Calculations on Li$_{11}$Si$_6$As$_5$Te$_{22}$ (space group #1) (gap: HSE06, wavelength: 589, thickness: 30) with r2SCAN+rVV10 with independent particles and HSE06's gap yield a difference in optical absorption threshold between polarizations of 0.07 eV, an α(589 nm) of 19.33 per μm, a maximum theoretical power conversion efficiency (PCE) of a solar absorber layer 30 nm thick of 18.5 % and an electronic contribution to the relative permittivity at the independent-particle level of 12.16. Calculations on Sn2Re6Se11 (space group R-3c) (temperature: 300) with self-consistent phonons (a learned potential corrected by r2SCAN, on DFT's structure as the potential relaxed it when warm) yield a minimum static SCPH frequency in the supercell at room temperature with a machine-learned potential corrected to r2SCAN of 9 cm^-1, a static frequency of the softest cell-doubling mode at room temperature (SCPH, r2SCAN-corrected potential) of 9 cm^-1, a static frequency of the lowest-lying zone-centre optic mode at room temperature by SCPH with an interatomic potential corrected to the r2SCAN level of 16 cm^-1, a static ω of the lowest optical phonon at Γ (if polar, T = 300 K, SCPH, r²SCAN-corrected ML potential) of 16 cm^-1, an anharmonicity measure σ at room temperature from SCPH with an r2SCAN-corrected potential of 0.19 and a volume at room temperature from SCPH with an r2SCAN-corrected machine-learned potential of 23.05 Å3/atom. Calculations on BaCaAs (space group #139) with PBEsol yield a ρ$_{el}$-ph (T = 300 K, lowest-resistivity direction) of 37.39 μΩ·cm, a ratio of the largest to the smallest principal resistivity of 19.01, a phonon-limited electrical resistivity at 77 K from the Ziman formula of 11.11 μΩ·cm, a phonon-limited TCR at room temperature of 0.35 % per K, a Drude scattering time τ at room temperature of 30.6 fs and a ħω_p (PBEsol) of 1.71 eV. With r2SCAN+rVV10, we obtain for InGaI2 (space group Amm2) a lowest zone-center optical phonon frequency of -29 cm^-1 and a max. Gamma-point phonon frequency (incl. LO/TO splitting) of 131 cm^-1.